Computed values

Q: What does PET-OMAD-S (machine-learned potential) give for Li2AlBS4 (I-4)?
A: The bulk modulus K is 56 GPa.